Sr3CdO4 (Pm-3m, No. 221) by LDA (remark: doubtful: it includes the strain energy of another functional's geometry) -> energy of mixing from CdO and SrO in the Fm-3m structure 29.12 meV/atom